First-principles data

structurally distorted (100)-oriented cubic TaN with a bare surface, surface N atom (bonded to 4 Ta, and to Al of the adsorbate; 0.3 Å above the adsorbate-free surface's top heavy atom) beside intact adsorbed AlMe2(OiPr), surface coverage 0.65 nm⁻² by r²SCAN+rVV10 (remark: the thin slab distorts; the surface is metastable, as it has a lower form) → shortest N–Ta bond 2.14 angstrom, N-Ta bond length (max) 2.35 angstrom, surface–adsorbate N–Al bond length 1.87 angstrom